InGaZnO4 (amorphous, low density, 5.53 g/cm³), In atom (neighbours O at 2.02, 2.10, 2.18 and 2.23 Å; H at 1.88 Å; nearest metal In at 3.24 Å; 1.88 Å from the defect) at an O vacancy holding two H (charge 0; as two H on metals; the missing O was bonded to 4 In; nearest metals In at 2.1 Å, In at 2.3 Å, In at 2.3 Å, In at 2.5 Å and Zn at 3.5 Å) by r²SCAN ΔSCF (remark: not checked against measurements; a learned potential made the glass; the structure isn't a minimum in HSE06) -> In 3d core-level shift (CLS) from the mean In binding energy in the pristine film 0.19 eV